Relaxed structures from a DFT study of Zn(C2H5)2 adsorbed on Ru(0001) precovered with 3.1 Me-amd per nm²

They can include metastable forms and reference structures, such as a clean host or a free molecule. Learned potentials proposed many of the starting structures, and made any amorphous part.

A slab (C24H55N10Ru100Zn), relaxed in rev-vdW-DF2 with the first 50 atoms held:
190
Lattice="13.5531 0 0 -6.7765 11.7373 0 0 0 25" pbc="T T F"
Ru 0 1.565 6
Ru 2.711 1.565 6
Ru 5.421 1.565 6
Ru 8.132 1.565 6
Ru 10.842 1.565 6
Ru -1.355 3.912 6
Ru 1.355 3.912 6
Ru 4.066 3.912 6
Ru 6.777 3.912 6
Ru 9.487 3.912 6
Ru -2.711 6.26 6
Ru 0 6.26 6
Ru 2.711 6.26 6
Ru 5.421 6.26 6
Ru 8.132 6.26 6
Ru -4.066 8.607 6
Ru -1.355 8.607 6
Ru 1.355 8.607 6
Ru 4.066 8.607 6
Ru 6.776 8.607 6
Ru -5.421 10.955 6
Ru -2.711 10.955 6
Ru 0 10.955 6
Ru 2.711 10.955 6
Ru 5.421 10.955 6
Ru 1.355 0.782 8.138
Ru 4.066 0.782 8.138
Ru 6.777 0.782 8.138
Ru 9.487 0.782 8.138
Ru 12.198 0.782 8.138
Ru 0 3.13 8.138
Ru 2.711 3.13 8.138
Ru 5.421 3.13 8.138
Ru 8.132 3.13 8.138
Ru 10.843 3.13 8.138
Ru -1.355 5.477 8.138
Ru 1.355 5.477 8.138
Ru 4.066 5.477 8.138
Ru 6.777 5.477 8.138
Ru 9.487 5.477 8.138
Ru -2.711 7.825 8.138
Ru 0 7.825 8.138
Ru 2.711 7.825 8.138
Ru 5.421 7.825 8.138
Ru 8.132 7.825 8.138
Ru -4.066 10.172 8.138
Ru -1.355 10.172 8.138
Ru 1.355 10.172 8.138
Ru 4.066 10.172 8.138
Ru 6.777 10.172 8.138
Ru -0.002 1.553 10.259
Ru 2.714 1.574 10.283
Ru 5.423 1.566 10.283
Ru 8.125 1.564 10.261
Ru 10.841 1.567 10.256
Ru -1.363 3.903 10.261
Ru 1.354 3.912 10.27
Ru 4.076 3.891 10.277
Ru 6.774 3.913 10.275
Ru 9.491 3.909 10.263
Ru -2.721 6.269 10.27
Ru 0.015 6.259 10.266
Ru 2.704 6.253 10.267
Ru 5.423 6.263 10.271
Ru 8.135 6.265 10.267
Ru -4.064 8.604 10.302
Ru -1.355 8.605 10.275
Ru 1.344 8.604 10.271
Ru 4.087 8.604 10.272
Ru 6.778 8.605 10.283
Ru -5.419 10.946 10.272
Ru 5.414 10.943 10.276
Ru -2.712 10.955 10.284
Ru 0.002 10.955 10.279
Ru 2.711 10.954 10.276
Ru 1.336 0.777 12.294
Ru 6.796 0.782 12.311
Ru 12.187 0.787 12.292
Ru 10.812 3.14 12.305
Ru 8.157 3.158 12.31
Ru -1.379 5.436 12.283
Ru 4.101 5.485 12.285
Ru 6.808 5.459 12.306
Ru 9.47 5.474 12.336
Ru 2.714 7.778 12.296
Ru 8.17 7.811 12.347
Ru -4.076 10.15 12.329
Ru 4.043 0.816 12.395
Ru 9.48 0.794 12.413
Ru -0.024 3.111 12.38
Ru 5.454 3.099 12.425
Ru 2.648 3.16 12.359
Ru 1.382 5.434 12.365
Ru -2.675 7.824 12.409
Ru -0.038 7.796 12.352
Ru 5.486 7.821 12.398
Ru -1.335 10.166 12.391
Ru 1.402 10.179 12.351
Ru 4.01 10.173 12.354
Ru 6.761 10.184 12.416
N 2.041 4.395 14.238
N -1.271 7.694 14.214
H 2.214 7.936 14.223
N 2.712 10.022 14.207
H 4.016 5.173 14.306
H -1.723 5.606 14.301
N 3.8 1.201 14.447
N 6 7.887 14.449
N 9.499 0.579 14.512
N 5.472 2.805 14.522
N 0.038 3.27 14.466
H 6.079 5.816 14.521
N -1.043 9.983 14.467
N 6.418 10.157 14.503
H -4.494 11.498 14.492
H 6.133 0.287 14.639
H -0.07 0.478 14.591
H 11.846 2.172 14.65
H 9.269 2.625 14.827
H 7.248 3.886 14.774
C -1.264 6.417 14.924
C 2.684 8.722 14.882
C 1.028 3.92 15.035
C 3.127 5.045 14.965
C -0.995 8.785 15.006
C 2.788 11.112 15.041
C 4.556 2.051 15.145
C 6.144 9.028 15.147
C 2.786 0.462 15.181
H -0.251 6.103 15.217
C 6.025 6.664 15.222
H 3.68 8.376 15.191
C -1.088 2.832 15.273
H 2.848 6.043 15.345
C -0.632 11.124 15.27
C 6.395 11.399 15.26
C 9.375 1.708 15.422
C 6.438 3.467 15.389
H 2.011 1.13 15.603
H -1.722 3.682 15.583
H 0.395 11.002 15.646
H 5.381 11.639 15.626
H 3.501 4.433 15.801
H 9.606 4.63 15.803
H -1.914 6.435 15.821
H 5.12 6.523 15.849
H 2.001 8.722 15.751
H 6.908 6.596 15.886
H -4.99 9.349 15.913
H -3.258 9.269 15.917
H 5.99 4.294 15.969
H -3.56 11.594 15.996
H 8.489 1.599 16.07
H 10.254 1.825 16.079
H 6.883 2.768 16.117
H -1.311 11.284 16.125
H -6.464 11.385 16.12
H -0.778 2.275 16.176
C 1.059 4.177 16.524
Zn 9.334 7.019 16.495
H 0.144 7.785 16.55
C -0.63 8.562 16.454
C -4.141 8.971 16.503
C 2.928 10.927 16.535
C 4.425 2.124 16.655
H 1.419 5.191 16.746
C 5.984 8.977 16.653
C 9.358 5.083 16.779
H 3.463 10.005 16.781
H 5.088 8.402 16.935
H -0.266 9.475 16.934
H 10.248 0.029 16.987
H 3.413 1.868 16.987
H 4.672 3.12 17.041
H 1.742 3.478 17.036
H 0.067 4.066 16.974
H 8.336 4.744 17.02
H -1.504 8.213 17.026
H 1.945 10.882 17.035
H 5.115 1.415 17.146
H 6.841 8.467 17.117
H 5.909 9.971 17.102
H -2.189 4.946 17.681
C 10.329 4.615 17.873
C -4.111 9.595 17.906
H -4.088 10.701 17.877
H 10.361 3.514 17.963
H -4.991 9.317 18.507
H -3.226 9.278 18.482
H 10.051 5.009 18.863
